With PBE0@PBE, we obtain for cubic LaAlO3 in #221 a calculated smallest direct gap of 6.009 eV. Measurements on LaAlO3 (perovskite, R-3c) find a band gap of 5.6 eV.